Simulation summary

Q: What does PBEsol give for FeCo10Ni (Pmm2) (under an applied pressure of 15 GPa)?
A: The density of states N(E) averaged over approximately EF ± 0.4 eV is 1.111 states/eV per atom, the spin polarization near the Fermi level is -22.13 % and the largest local magnetic moment (spin contribution) is 2.134 μ_B.